Calculated properties

bare Al(111) surface, ordered monolayer of the alkyne C8H6 (R-C≡CH → RCC* + ½ H2, R = phenyl), packing density 3.63 molecules/nm², 1 per supercell by rev-vdW-DF2 (remark: not checked against measurements; a thicker slab binds a little more weakly) => per-molecule reaction energy ΔEr (from the uncoated surface and gaseous reactant, ΔEr < 0 favorable) -0.87 eV, area-normalized reaction energy with respect to the uncoated substrate and the vapor (negative values favorable) -3.1 eV/nm²
alpha-GaN, Si incorporated on the Ga sublattice complexed with a native N interstitial, charge +1, spin 1/2, about Cs symmetry, nucleus: Ga with 4 N at 1.93 to 1.95 Å, 4.55 Å from the atom with the most spin, mean of 2 alike by DD-PBE0 on HSE06 geometries => ⁶⁹Ga quadrupole coupling constant -5.54 MHz, spin-up minus spin-down electron count in the atom's Voronoi cell 0.002 electrons
ScAl [Pm-3m], La migration by the vacancy mechanism, starting from La on Al's site and a vacancy of Al, whose lowest pair has La moved to Sc's site by r²SCAN (remark: not checked against measurements; the whole cell distorts, so it may depend on the cell's size; an upper bound; activation energies built on it missed their lab check) => migration barrier in all three dimensions 3.19 eV, energy of the highest solute–vacancy exchange transition state above the lowest-energy solute–vacancy pair 2.03 eV
monoclinic ZnGaInO4 [P2/m, No. 10], Al incorporated on the Zn sublattice complexed with a Zn vacancy, cation-ordered cell, M = 1 μB at charge +2, M = 0 μB at charge +1 by HISS (remark: one charge is never the lowest (negative U); such values missed their lab check) => vertical emission energy for recombination of a conduction band electron with the defect in charge state +2 0.76 eV, vertical excitation energy from the defect level to the CBM, initial charge state +1 4.04 eV, vertical optical ionization energy, hole to the valence band, initial charge state +2 3.29 eV
amorphous oxide with a metal composition of In:Ga:Zn = 10:1:1, Zn atom (bonded to 4 O; to 5 O without the defect; 2.61 Å from the defect) at an O vacancy (charge 0; the missing O was bonded to 2 In, 1 Ga and 1 Zn; nearest metals In at 1.4 Å, Ga at 1.7 Å, In at 2.5 Å, Zn at 2.6 Å and In at 3.5 Å) by r²SCAN (remark: such values missed their lab check; a learned potential made the glass) => ⁶⁷Zn quadrupole coupling C_Q (eQV_zz/h) -21.1 MHz, asymmetry ηQ of the quadrupole coupling tensor 0.78
(10-10) LaCl3, ligand transfer Cl* + HCOOH → HCOO* + HCl, which hands HCOO to a top La atom (originally bonded to 8 Cl), surface unit cell of 1.96 nm² by HSE06-D3(BJ)//r2SCAN+rVV10 (remark: r2SCAN+rVV10 missed its lab check on barriers) => activation energy Ea, referenced to the adsorbed state 1.40 eV, ETS relative to the separated reactants 0.32 eV, reverse reaction barrier with the products still adsorbed 0.86 eV
clean W(100) surface, one impact of a neutral 25 eV He atom, normally incident, aimed 1.21 Å from one top-layer W atom and 1.58 Å from another, substrate temperature 0 K, depths relative to the highest substrate atom, negative above it by r2SCAN molecular dynamics (remark: the slab is thin for this impact; one trajectory, not a mean) => instantaneous penetration depth of the projectile at 12.8 fs 0.56 Å, instantaneous penetration depth of the projectile at 15.2 fs 1.19 Å, instantaneous penetration depth of the projectile at 54.7 fs 8.28 Å, instantaneous penetration depth of the projectile at 69.3 fs 7.34 Å, instantaneous penetration depth of the projectile at 106.1 fs 9.18 Å, instantaneous penetration depth of the projectile at 210.7 fs 8.88 Å
amorphous ternary oxide containing indium and zinc in a mole ratio of 1 to 1, O atom (bonded to 1 In and 3 Zn; 3.19 Å from the defect) at an O vacancy holding one H (charge +1; as H on metal; the missing O was bonded to 3 In and 1 Zn; nearest metals Zn at 1.8 Å, In at 2.2 Å, In at 2.3 Å, In at 2.8 Å and In at 2.9 Å) by LAK on r2SCAN geometries (remark: such values missed their lab check; a learned potential made the glass) => ¹⁷O quadrupole coupling C_Q (eQV_zz/h) -1.23 MHz
aqueous hydrolysis of the Si-O bond of the silicon cluster model SiH2(SiH3)-OH, pure water, 3 explicit water molecules added, direct adduct-free alternative to the lowest pathway identified by LC-ωPBE-D3(BJ)/SMD//B3LYP-D4 (remark: this method missed its lab check) => overall free-energy barrier ΔG‡ (25 °C, largest climb from the reactants or any earlier minimum) 94.1 kJ/mol
hexagonal La2O3 [P-3m1], Sn on La's site, net spin 1 μB at charge 0 and 0 μB at charge -1 by r²SCAN (remark: one charge is never the lowest (negative U); the host also self-traps holes; such values missed their lab check) => full width at half maximum of the emission band at 0 K for hole capture at charge -1 0.46 eV
reaction AlH(Me-amd)* → Al(Me-amd)* + H* on Al/Ru-terminated RuAl(110), Me-amd: N,N'-dimethylacetamidinate by harmonic transition-state theory on optB88-vdW//rev-vdW-DF2 (remark: the same calculation in rev-vdW-DF2 missed its lab check on barriers) => log10 k_fwd (s⁻¹) at 200 °C 11.2, log10 k_fwd (s⁻¹) at 300 °C 11.6, log10 k_fwd (s⁻¹) at 400 °C 11.9
gas-phase dissociative ionization e⁻ + SeCl(OSiMe3) → Se(OSiMe3) + Cl⁺ + 2 e⁻ by r2SCAN-D4//ωB97X-D3(BJ) (remark: not checked against measurements) => 0 K thermochemical threshold energy 15.72 eV
reaction 8/3 MoSi2(s) + Mo(C6H6)2(g) → 11/3 MoC(s) + 16/3 SiC(s) + 3 CH4(g) by RPBE//rev-vdW-DF2 (remark: this method missed its lab check, putting depositions too far uphill) => E_elec(products) − E_elec(reactants) -3.21 eV, reaction Gibbs energy at 200 °C with all gaseous species at partial pressures of 1 bar -4.51 eV, reaction Gibbs energy at 300 °C with all gaseous species at partial pressures of 1 bar -4.71 eV, reaction Gibbs energy at 400 °C with all gaseous species at partial pressures of 1 bar -4.90 eV
CH2CHCCH2 adsorbed on the Mo(110) surface precovered with 8.0 × 10^14 O atoms/cm², 1.12 nm² surface supercell by RPBE//rev-vdW-DF2 (remark: the same calculation in rev-vdW-DF2 missed its lab check on clean surfaces; the layer rearranges into a higher form than its reference, and a lower one may exist) => formation energy relative to CH4(g) and H2(g) 4.82 eV, change in adsorbate binding energy from the clean surface (positive = weakened, negative = strengthened) 1.20 eV
clean (010)-oriented NiSi surface (Pnma convention, b shorter than a and c), Si atom (bonded to 2 H and 2 N, and to 2 Ni of the surface) of intact adsorbed SiH2(NHtBu)2, adsorption density 0.44 nm⁻² by PBEsol ΔSCF on r2SCAN+rVV10 geometries (remark: not checked against measurements; the thin slab distorts; the surface is metastable, as it has a lower form) => core-level Si 2p3/2 binding-energy shift (relative to Si bonded to 2 H and 2 N in gaseous SiH2(NHtBu)2, after adding the adsorbate-free surface's work function) -0.32 eV
reaction Rh(CH2CHCHCH2)(Cp)* + O* → Rh(CH2CHCHCH2)* + cyclo[CH(O)CHCHCHCH]* on Rh(111) precovered with 10.2 O per nm², 1.57 nm² surface supercell by harmonic transition-state theory on RPBE//rev-vdW-DF2 (remark: an adsorbate's ring lies on the surface, and has nearly left its metal; the barrier may be too high, as the path starts above the reactants' lowest state; the barrier may be too low, as DFT didn't follow the whole path; DFT didn't follow the whole path; may be too fast, as any rise to the separated fragments isn't counted) => log10 k_fwd (s⁻¹ per site, unit coverages) at 200 °C -7.1, log10 k_fwd (s⁻¹ per site, unit coverages) at 300 °C -3.5, log10 k_fwd (s⁻¹ per site, unit coverages) at 400 °C -1.0
tetragonal HfO2:Al,W (P42/nmc, 12.5% Al and 6.25% W relative to all cations), cell and ions relaxed to zero stress, single Hf26Al4W2O64 SQS cell by GGA-PBEsol (remark: the same calculation in r2SCAN+rVV10 missed its lab check; the tetragonal cell is distorted, and is tetragonal only on average) => energy relative to the polar orthorhombic Pca2_1 phase -35.9 meV per formula unit
fluorinated β-phase Ga2O3(010) with 11.6 F per square nanometre, reaction Ga(THF)* + THF(g) → Ga(THF)2* at a top Ga atom (originally bonded to 3 F and 2 O), surface unit cell of 1.37 nm² by rev-vdW-DF2//r2SCAN+rVV10 (remark: not checked against measurements; a state may be metastable; the surface is metastable, as it has a lower form) => reaction energy of ligand uptake -0.14 eV
diamond cubic Si [Fd-3m], Zn on Si's site next to interstitial Na, charge 0, spin 1/2, about Cs symmetry by DD-PBE0 on HSE06 geometries (remark: probably depends on the cell's size) => spin population summed over all Na atoms 0.02 electrons, spin population summed over all Si atoms 0.90 electrons, spin population summed over all Zn atoms 0.08 electrons
Y2O3 (bulk) [Ia-3], etch reaction 1/2 Y2O3(s) + 3 HCl(g) + PEt3(g) → YCl3(PEt3)(g) + 1.5 H2O(g) by RPBE//r2SCAN+rVV10 (remark: only r2SCAN+rVV10 has a lab check's verdict) => overall energy of reaction per atom etched -0.93 eV
splitting of chemisorbed CH3I into adsorbed CH3 and an iodine adatom on Al-terminated Ni2Al3(10-11) by rev-vdW-DF2 => breaking C-I bond distance at the TS 2.72 Å, imaginary frequency of the transition state (magnitude, rigid slab) 228 cm^-1, transition-state net Bader charge of the adsorbate -0.68 e, ZPE(TS) − ZPE(reactant state) -0.08 eV
amorphous Ga-Zn oxide (Ga:Zn = 1:1), O atom (bonded to 2 Ga and 1 Zn; 3.01 Å from the defect) at interstitial H (charge -1; as a hydroxyl; nearest metals Zn at 2.6 Å, Ga at 2.6 Å, Zn at 2.7 Å, Zn at 2.8 Å and Ga at 2.9 Å) by HSE06 on r2SCAN geometries (remark: such values missed their lab check; a learned potential made the glass; metals trap two of the electrons) => ¹⁷O quadrupole coupling C_Q (eQV_zz/h) 5.36 MHz
α-cristobalite SiO2(101) surface with 4.9 single silanol groups per nm², band of the Mo-H stretch of MoH bonded to three Cl and O (one mode per cell) at the reacting site after the step O-MoCl4* + SiH4 → O-MoHCl3* + SiH3Cl (earlier: MoCl5 binds at O-H and loses Cl as HCl), 1.6 nm² supercell by r2SCAN+rVV10 (remark: the product may have lower forms) => average bond length for the stretching mode 1.663 Å
amorphous oxide with a metal composition of In:Ga:Zn = 1:3:2, O atom (bonded to 2 In and 1 Zn; 3.81 Å from the defect) at interstitial H (charge -1; as a hydroxyl; nearest metals Ga at 2.5 Å, Zn at 2.5 Å, Zn at 2.6 Å, Ga at 2.7 Å and In at 2.9 Å) by HSE06 on r2SCAN geometries (remark: such values missed their lab check; a learned potential made the glass; metals trap two of the electrons, and in HSE06 such forms are almost never as stable as charge +1; includes a lasting rearrangement of the glass) => ¹⁷O quadrupole coupling C_Q (eQV_zz/h) -4.22 MHz
the aqueous cleavage of the Si-O bond of Si(NH2)2(OH)-OSiH3 (a cluster model of silicon oxynitride) by HF2⁻ with NH4⁺, 3 further explicit waters, etchant at 1 mol/L, its parts already together, associative path by PBE0-D3(BJ)/SMD//B3LYP-D4 (remark: this method missed its lab check) => relative free energy ΔG of the adduct INT3 at 25 °C with the separated reactants as reference -60.6 kJ/mol, Gibbs free energy of the fourth transition state (Si-O bond cleavage) relative to the separated reactants at 25 °C 20.4 kJ/mol, relative Gibbs energy of the post-reaction complex (25 °C, separated reactants as zero) 0.5 kJ/mol
H transfer from adsorbed NH3 to the Si/Ti-terminated C54-TiSi2(131) surface (unit cell with a < b < c) to give NH2* and H* by r2SCAN+rVV10//rev-vdW-DF2 (remark: not checked against measurements) => reaction energy with each species adsorbed separately 0.15 eV
phosphorus at the coincidence-lattice interface between the (111) face of Rh and the (0001) face of Ti, one impurity atom per 1.00 nm², near-coincidence match of 16:13 surface cells, in-plane rotation 13.9°, misfit accommodated by straining the titanium 1.6% and 1.6% by r²SCAN (remark: this method missed its lab check; an idealized interface, with no sites tried inside the Ti; the conductor would break within itself first) => solute-induced change in the work of separation per solute atom in the Rice-Wang model, solute on the Rh side after fracture (negative = embrittling) -0.93 eV, ΔW_sep (solute on the Rh fracture surface) -0.15 J/m2
cubic ZnS, Ir incorporated on the Zn sublattice by r2SCAN with HSE06 band edges (remark: such peaks were too low in GaN) => luminescence peak if a centre of charge +1 captures an electron radiatively 2.01 eV
added Mg atom in a-Ir45Ta55, initial guess: largest voids, structure relaxed, mean across sites by RPBE on r2SCAN geometries (remark: not checked against measurements; a learned potential made the glass) => solution energy with respect to elemental bulk Mg 0.91 eV, solution energy at the saddle point of the lowest-barrier hop, relative to bulk Mg 2.42 eV
amorphous In-Zn oxide (In:Zn = 1:2), In atom (bonded to 6 O at 2.09 to 2.36 Å), defect-free, quenched sample 5 by LAK on r2SCAN geometries (remark: such values missed their lab check, which had only other elements; a learned potential made the glass; the sign means little, as η is near 1) => nuclear quadrupole interaction constant C_Q(¹¹⁵In) 232 MHz
amorphous oxide with a metal composition of In:Ga:Zn = 1:4:1, O atom (bonded to 3 Ga; 2.60 Å from the defect) at interstitial H (charge +1; as a hydroxyl; nearest metals Ga at 2.5 Å, Ga at 2.6 Å, Ga at 2.6 Å, Ga at 3.1 Å and Ga at 3.2 Å) by LAK on r2SCAN geometries (remark: such values missed their lab check; a learned potential made the glass) => ¹⁷O quadrupole coupling C_Q (eQV_zz/h) 5.87 MHz
amorphous oxide with a metal composition of In:Ga:Zn = 2:1:2, O atom (bonded to 1 In, 1 Ga and 1 Zn; 3.25 Å from the defect) at an O vacancy with one H 2.2 Å away (charge -1; as H on metal; the missing O was bonded to 3 In and 1 Ga; the metals nearest to the vacant site are Ga at 1.6 Å, In at 2.2 Å, In at 2.5 Å, In at 2.5 Å and Ga at 3.4 Å) by r²SCAN (remark: such values missed their lab check; a learned potential made the glass; it may ionize in a larger cell; metals trap two of the electrons, and in HSE06 such forms are almost never as stable as charge +1) => ¹⁷O quadrupole coupling C_Q (eQV_zz/h) 5.07 MHz, asymmetry ηQ of the quadrupole coupling tensor 0.18